First-principles data

Crystal	Case	Functional	Remark	Log10 of the uptake rate on Cu(111) over that on hydroxylated Si3N4 (150 °C)
pristine Cu(111) against a β-Si₃N₄(0001) surface carrying 6.0 OH and 6.0 NH groups per nm²	initial uptake of tetrakis(tert-butoxo)hafnium with no inhibitor, partial pressure of the precursor: 10 Pa	transition-state theory on rev-vdW-DF2//r²SCAN+rVV10 (no better than guessing on published processes)	this method missed its lab check on sticking probabilities; first steps on ideal surfaces, not a film's selectivity; the slab has a lower form; this approach missed its lab check on selectivity	1.1